At the SOGGA level, a (101̄0) slab of AlTiSiN (space group P6₃mc) (t_film = 12.3 Å) (remark: doubtful: it includes the strain energy of another functional's geometry) shows a surface energy per unit area of 1.71 J/m2.